Computed values

Within rVV10, a 2D sheet of HfSn<sub>3</sub>S<sub>8</sub> in P-3m1, No. 164 (3-layer) is found to have an ionization potential (IP) of 6.72 eV.
Within PET-OMat-S+D3(BJ) (machine-learned potential), Cd4HgS5 in R3m is found to have a shear modulus (VRH average) of 16.53 GPa, an E<sub>VRH</sub> of 45.27 GPa, a c<sub>11</sub> of 85.65 GPa, a c<sub>12</sub> of 46.26 GPa, a c<sub>13</sub> of 41.03 GPa and a c<sub>33</sub> of 91.09 GPa.